formula  case  theory  remark  C 1s binding energy shift vs. C bound to 3 H and N in HfCp(NMe2)3 vapor [eV]
hydroxylated monoclinic HfO2(001), with 7.6 bridging OH per nm²  C atom (in C11H24HfN3; bonded to 3 H and N; C-N 1.47 Å; one of 2 alike) of reacted HfCp(NMe2)3 (turned into C11H24HfN3 (with H from the slab, on Hf and O)), coverage 0.95 per nm²  PBEsol ΔSCF on r2SCAN+rVV10 geometries  not checked against measurements; other products may be lower  -0.45